| crystal | space group | system | theory | density of states within about 0.4 eV of the Fermi level [states/eV per atom] |
|---|---|---|---|---|
| Ti2ZnN | P6_3/mmc, #194 | S-on-N substitution, 1 of 8 replaced | HSE06 | 0.395 |
| Au4In3Sb3 | P3m1, #156 | neutral Au monovacancy (site 1 of 4), periodic cell with 30 atoms | PBEsol | 0.380 |